DFT results

compound & symmetry & system & functional & remark & ω$_{max}$(Γ) [cm-1] \\
\hline
purple plague (AuAl$_{2}$) & - & uniaxially strained by +0.75% along [001] & GGA-PBE & without LO-TO splitting & 253 \\
CaCd$_{2}$As$_{2}$ & P$\bar{3}$m1 & (0001)-plane biaxial strain: +3% & WC & without LO-TO splitting & 183 \\